Simulation summary

[the study of adsorption in HSE06+D4 (starting from r2SCAN's structures)] Pr2Ni5B4 (C2/m), (001) surface plane: adsorption energy of Cl by HSE06+D4 = -2.83 eV